Computed values

crystal & space group & system & functional & remark & electron effective mass m* [m_e] \\
\hline
K$_2$O$_3$Si & Cmcm & - & r²SCAN & - & 0.44 \\
AlGa$_2$In$_2$N$_6$Sc & P1 & - & LDA & - & 0.26 \\
ordered HfSnSe$_{0.5}$S$_{3.5}$ & P1 & - & PBEsol & doubtful: the gap is so narrow that the bands may be inverted & 0.57 \\
ordered K$_{0.5}$Na$_{0.5}$SbO$_3$ & R3 & - & PBE & - & 0.42 \\
ordered Cs$_{1.5}$K$_{4.5}$ZnSe$_4$ & Cm & - & PBEsol & - & 0.26 \\
Hf$_2$O$_{16}$SnTi$_4$Zr & C2 & - & r²SCAN & - & 2.15 \\
BiSbSe2Te & C2/m & - & PBE+D3(BJ) & doubtful: the gap is so narrow that the bands may be inverted & 0.11 \\
ordered LuTa$_{0.5}$Nb$_{0.5}$O$_4$ & P2 & - & PBE & doubtful & 2.62 \\
ordered Ba$_{0.5}$Sr$_{0.5}$Zr$_{0.5}$Ti$_{0.5}$O$_3$ & F-43m & - & r²SCAN & - & 0.65 \\
ordered In$_{0.25}$Ga$_{0.75}$P$_{0.75}$As$_{0.25}$ & P1 & - & LDA & - & 0.06 \\
1T-SnSe2 & P-3m1 & sheet, 2 layers & LDA & - & 0.29 \\
ordered AlSb$_{0.75}$As$_{0.25}$ & P-43m & - & PBE+D3(BJ) & - & 0.17 \\
ordered Zn$_{0.25}$Cd$_{0.75}$Se & I-42m & freestanding sheet, N = 5 layers & LDA & - & 0.13 \\
ordered ZnSe$_{0.5}$Te$_{0.5}$ & P3m1 & - & PBE+D3(BJ) & - & 0.08 \\
Al$_2$LaO$_6$Y & R32 & - & PBEsol & - & 1.31 \\
ScInAl2O6 & R3 & - & LDA & - & 0.44 \\
NbO$_4$Sc & Pc & - & PBE & - & 2.10 \\
Y2Al5InN8 & R-3m & - & PBEsol & - & 0.43 \\
ordered In$_{0.5}$Ga$_{0.5}$S & R3m & freestanding sheet, N = 2 layers & vdW-DF & - & 0.21 \\
AsFe$_2$S$_2$Sb & Pc & - & LDA & - & 0.92 \\
In2Ga4P3As3 & Cm & - & PBE & doubtful: the gap is so narrow that the bands may be inverted & 0.03 \\
Ga$_3$N$_8$Nb$_3$ & P-6 & - & LDA & - & 0.87 \\
Ca$_2$Mn$_2$O$_8$Ti & C2/m & - & r²SCAN & doubtful & 2.13 \\
Ba$_2$O$_6$PbZr & Fm-3m & - & TASK & - & 0.36 \\